{"compound": "Al3Zn3Ta2", "space_group": "Pmmm", "system": "Ag substituting for Zn (next to 4 Al, 4 Ta and 4 Zn), 1 out of 12", "method": "HISS", "electronic density of states near the Fermi level (within about 0.4 eV) [states/eV per atom]": 0.213}
{"compound": "La4SbAs2Te", "space_group": "P2/m", "system": "Se substituting for Te, 1 out of 4", "method": "SevenNet-l3i5 (machine-learned potential)", "ΔE_sub [eV]": -0.67}
{"compound": "VZnO3", "space_group": "Pnma", "method": "AM05", "magnetic moment [Bohr magnetons per atom]": 0.20}
{"compound": "ZrSiGe", "space_group": "Pm", "method": "AM05", "electronic density of states near the Fermi level (within about 0.4 eV) [states/eV per atom]": 0.295}
{"compound": "Cr5KS8", "space_group": "C2/m", "system": "neutral K interstitial, 28-atom simulation cell", "method": "DFT (r2SCAN)", "remark": "not the ground state", "net magnetic moment of the simulation cell (spin only) [μ_B]": 31, "largest on-site spin moment [μ_B]": 2.994}
{"compound": "VBaAs2O8(100) slab", "space_group": "C2/m", "system": "8.2 Å thin film", "method": "vdW-DF2", "VBM depth below vacuum [eV]": 6.88}
{"compound": "InSbTe4(100) slab", "space_group": "C2/m", "system": "11.1 Å thin film", "method": "DFT-PBEsol", "work function φ [eV]": 5.01}
{"compound": "VTaO5", "space_group": "Pmc21", "system": "neutral interstitial Cu, 28-atom simulation cell", "method": "TM", "net magnetic moment of the simulation cell (spin only) [μ_B]": 1, "largest on-site spin moment [μ_B]": 0.537}
{"compound": "ZnCdGe2As4", "space_group": "I-4", "method": "LDA+U", "volume per atom [Å³ per atom]": 23.0}
{"compound": "ZrHf4C2N3", "space_group": "C2/m", "method": "r²SCAN+rVV10+SOC", "remark": "doubtful: it includes the strain energy of another functional's geometry", "E_f [eV/atom]": -1.70}
{"compound": "AgRbI2", "space_group": "I-4m2", "system": "neutral Ag vacancy, 36-atom supercell, elemental reference states", "method": "DFT-PBEsol", "E_f [eV]": 0.93}
{"compound": "HfZrAsP", "space_group": "R3m", "method": "hybrid DFT (HSE06)", "remark": "doubtful: it includes the strain energy of another functional's geometry", "E_f [eV/atom]": -1.42}
{"compound": "CdPbI4", "space_group": "C2/m", "method": "vdW-DF-cx", "effective mass of electrons [m0]": 0.40}
{"compound": "double perovskite BiLuSr2O6(010) slab", "system": "11.9 Å thin film", "method": "DFT (r2SCAN)", "conduction band minimum below the vacuum level [eV]": 4.51}
{"compound": "IrSiTe(010) slab", "space_group": "P21/c", "system": "12.5 Å thin film", "method": "DFT-PBEsol", "computed energy gap [eV]": 0.17}
{"compound": "Ba2LaTaO6", "space_group": "R-3", "system": "Hf substituting for La, 1 in 4", "method": "hybrid DFT (HSE06)", "computed largest Eg near the Fermi energy [eV]": 4.596, "computed electronic gap between occupied and empty levels [eV]": 0.000}
{"compound": "InTiHf2N", "space_group": "P4/mmm", "system": "W substituting for Ti, 1 out of 6", "method": "rev-vdW-DF2", "remark": "doubtful: it includes the strain energy of another functional's geometry", "ΔE_sub [eV]": 1.67}
{"compound": "Al3NiIr2Y3(10-10) slab", "space_group": "P-62m", "system": "17.9 Å thin film", "method": "DFT (r2SCAN)", "surface energy σ [J/m^2]": 1.64}
{"compound": "La3Zn2Al", "space_group": "P4/mmm", "method": "r²SCAN+SOC", "E_f [eV/atom]": -0.35}
{"compound": "α-silicon nitride", "space_group": "P31c", "system": "Li substituting for Si (site 1 of 2), 1 out of 24", "method": "r²SCAN+rVV10", "net magnetic moment of the simulation cell (spin only) [μ_B]": 3, "largest on-site spin moment [μ_B]": 0.487}
{"compound": "Nb2TiZnO8", "space_group": "P2", "system": "neutral O vacancy (site 2 of 4), 24-atom simulation cell", "method": "PBEsol+SOC", "net magnetic moment of the simulation cell (spin only) [μ_B]": 1.995, "largest on-site spin moment [μ_B]": 0.563, "largest absolute orbital contribution to an atom's magnetic moment [μ_B]": 0.027}
{"compound": "NiZr5Sb3", "space_group": "P63/mcm", "system": "Au substituting for Ni, 1 out of 4", "method": "hybrid DFT (HSE06)", "electronic density of states near the Fermi level (within about 0.4 eV) [states/eV per atom]": 0.477}
{"compound": "Ag2MgCa3", "space_group": "P4/mmm", "method": "DFT (r2SCAN)", "E_f [eV/atom]": -0.20}
{"compound": "VNa2KSe4(100) slab", "space_group": "I-42m", "system": "7.5 Å thin film", "method": "DFT-PBEsol", "VBM depth below vacuum [eV]": 5.69}
{"compound": "LaSb5O12", "space_group": "R-3m", "system": "Bi substituting for Sb (6-fold site), 1 out of 10", "method": "DFT (r2SCAN)", "remark": "doubtful", "ΔE_sub [eV]": 2.73}
{"compound": "Co3Si", "system": "(100) film, about 8 Å thick", "method": "hybrid DFT (HSE06)", "electronic density of states near the Fermi level (within about 0.2 eV) [states/eV per atom]": 0.172, "electron spin polarization in an energy window around EF [%]": 27.73, "largest on-site spin moment [μ_B]": 1.821}
{"compound": "ordered Sr0.5Ca0.5Bi3", "space_group": "P4/mmm", "system": "Ba substituting for Sr, 1 out of 4", "method": "r²SCAN+rVV10", "remark": "doubtful", "electronic density of states near the Fermi level (within about 0.4 eV) [states/eV per atom]": 0.525}
{"compound": "In3N2P", "space_group": "P1", "system": "O substituting for N (site 3 of 4), 1 out of 8", "method": "r²SCAN+D3(BJ)-ATM", "ΔE_sub [eV]": -2.35}
{"compound": "CdI2-type tin diselenide", "system": "Si substituting for Se, 1 out of 18", "method": "r²SCAN+rVV10", "ΔE_sub [eV]": 2.58}
{"compound": "BeZnCd2SeTe3", "space_group": "Cm", "method": "HISS", "effective mass of electrons [m0]": 0.17}
{"compound": "Co3Mn2Ta(010) slab", "space_group": "Cmmm", "system": "18.5 Å thin film", "method": "DFT (r2SCAN)", "surface energy σ [J/m^2]": 2.78}
{"compound": "La2SbSe(11-20) slab", "space_group": "R-3m", "system": "8.9 Å thin film", "method": "hybrid DFT (HSE06)", "electronic density of states near the Fermi level (within about 0.2 eV) [states/eV per atom]": 0.416}